Computed values

hexagonal Pb2TcTh6 in #189 by DFT-r2SCAN => unscreened Drude ħω_p 2.89 eV, lowest unscreened intraband plasma energy over electric-field directions 2.32 eV, lowest bulk plasmon energy 13.26 eV, LSPR quality factor −ε′/ε″ (λ = 633 nm) 0.42, solar energy absorption of an opaque layer 33 %, light transmittance τv of a 10 nm layer 20 %
tetragonal B14Ho4Ni in #128 by DFT-r2SCAN => unscreened Drude ħω_p 2.46 eV, lowest unscreened intraband plasma energy over electric-field directions 2.22 eV, lowest bulk plasmon energy 19.62 eV, solar energy absorption of an opaque layer 50 %, light transmittance τv of a 10 nm layer 39 %, width of the hyperbolic frequency range 0.00 eV
tetragonal ordered W0.5Mo0.5Cr in #123 by DFT-r2SCAN => unscreened Drude ħω_p 5.86 eV, lowest unscreened intraband plasma energy over electric-field directions 5.78 eV, lowest bulk plasmon energy 11.74 eV, solar energy absorption of an opaque layer 37 %, light transmittance τv of a 10 nm layer 11 %, width of the hyperbolic frequency range 0.00 eV
Y2Rh3IrP4 in P-4m2 by DFT-r2SCAN => unscreened Drude ħω_p 3.60 eV, lowest unscreened intraband plasma energy over electric-field directions 2.75 eV, lowest bulk plasmon energy 19.76 eV, solar energy absorption of an opaque layer 49 %, light transmittance τv of a 10 nm layer 29 %, width of the hyperbolic frequency range 0.00 eV
tetragonal AsIrOY in #129 by DFT-r2SCAN => unscreened Drude ħω_p 3.57 eV, lowest unscreened intraband plasma energy over electric-field directions 0.76 eV, lowest bulk plasmon energy 16.15 eV, interband absorption onset energy 0.65 eV, solar energy absorption of an opaque layer 63 %, light transmittance τv of a 10 nm layer 44 %
hexagonal Ga3Ni2RuZr3 in #189 by DFT-r2SCAN => unscreened Drude ħω_p 2.46 eV, lowest unscreened intraband plasma energy over electric-field directions 1.67 eV, lowest bulk plasmon energy 16.98 eV, solar energy absorption of an opaque layer 49 %, light transmittance τv of a 10 nm layer 19 %, width of the hyperbolic frequency range 0.00 eV
tetragonal Ge2Ni4Sr in #140 by DFT-r2SCAN => unscreened Drude ħω_p 3.71 eV, lowest unscreened intraband plasma energy over electric-field directions 3.23 eV, lowest bulk plasmon energy 15.00 eV, LSPR quality factor −ε′/ε″ (λ = 633 nm) 0.40, solar energy absorption of an opaque layer 44 %, light transmittance τv of a 10 nm layer 44 %
tetragonal BaPtSi3 in #107 by DFT-r2SCAN => unscreened Drude ħω_p 4.66 eV, lowest unscreened intraband plasma energy over electric-field directions 3.76 eV, lowest bulk plasmon energy 14.45 eV, LSPR quality factor −ε′/ε″ (λ = 633 nm) 0.06, solar energy absorption of an opaque layer 43 %, light transmittance τv of a 10 nm layer 36 %
hexagonal CuInY in #194 by DFT-r2SCAN => unscreened Drude ħω_p 4.99 eV, lowest unscreened intraband plasma energy over electric-field directions 4.07 eV, lowest bulk plasmon energy 12.52 eV, LSPR quality factor −ε′/ε″ (λ = 633 nm) 0.55, solar energy absorption of an opaque layer 43 %, light transmittance τv of a 10 nm layer 47 %
ScCu4Si2 in P42/mnm by DFT-r2SCAN => unscreened Drude ħω_p 3.86 eV, lowest unscreened intraband plasma energy over electric-field directions 3.31 eV, lowest bulk plasmon energy 16.94 eV, LSPR quality factor −ε′/ε″ (λ = 633 nm) 0.08, solar energy absorption of an opaque layer 40 %, light transmittance τv of a 10 nm layer 32 %
hexagonal Au3Mg3Sr in #176 by DFT-r2SCAN => unscreened Drude ħω_p 4.10 eV, lowest unscreened intraband plasma energy over electric-field directions 2.91 eV, lowest bulk plasmon energy 8.68 eV, LSPR quality factor −ε′/ε″ (λ = 633 nm) 1.0, solar energy absorption of an opaque layer 28 %, light transmittance τv of a 10 nm layer 31 %
NdNiAl4 in Cmcm by DFT-r2SCAN => unscreened Drude ħω_p 4.15 eV, lowest unscreened intraband plasma energy over electric-field directions 3.14 eV, lowest bulk plasmon energy 15.24 eV, solar energy absorption of an opaque layer 40 %, light transmittance τv of a 10 nm layer 19 %, width of the hyperbolic frequency range 0.00 eV
rhombohedral Ga4MgSc2Y in #166 by DFT-r2SCAN => unscreened Drude ħω_p 4.50 eV, lowest unscreened intraband plasma energy over electric-field directions 4.36 eV, lowest bulk plasmon energy 13.88 eV, LSPR quality factor −ε′/ε″ (λ = 633 nm) 0.14, solar energy absorption of an opaque layer 38 %, light transmittance τv of a 10 nm layer 19 %
Sc2AuZn in P4/mmm by DFT-r2SCAN => unscreened Drude ħω_p 3.66 eV, lowest unscreened intraband plasma energy over electric-field directions 2.88 eV, lowest bulk plasmon energy 12.82 eV, LSPR quality factor −ε′/ε″ (λ = 633 nm) 0.05, solar energy absorption of an opaque layer 45 %, light transmittance τv of a 10 nm layer 38 %
SrMnAs2 in P4/nmm by DFT-r2SCAN => unscreened Drude ħω_p 3.41 eV, lowest unscreened intraband plasma energy over electric-field directions 0.13 eV, lowest bulk plasmon energy 14.50 eV, solar energy absorption of an opaque layer 51 %, light transmittance τv of a 10 nm layer 52 %, width of the hyperbolic frequency range 1.40 eV
hexagonal Ag2MgSr in #194 by DFT-r2SCAN => unscreened Drude ħω_p 5.60 eV, lowest unscreened intraband plasma energy over electric-field directions 4.23 eV, lowest bulk plasmon energy 4.31 eV, optical transparency window width ΔE above the plasmon 0.00 eV, LSPR quality factor −ε′/ε″ (λ = 633 nm) 2.0, solar energy absorption of an opaque layer 22 %